Calculated properties

Lu₄Si₃GeO₁₄ in Pm, #6 by DFT (r2SCAN) → average Lu-site bond length (7 nearest neighbors) 2.304 angstrom
Lu2C3N6 in C2/m by DFT (r2SCAN) → average Lu-site bond length (7 nearest neighbors) 2.380 angstrom
LuYO₃ in P2₁/m, #11 by DFT (r2SCAN) → average Lu-site bond length (7 nearest neighbors) 2.331 angstrom
LuScO₃ in P2₁/m, #11 by DFT (r2SCAN) → average Lu-site bond length (7 nearest neighbors) 2.294 angstrom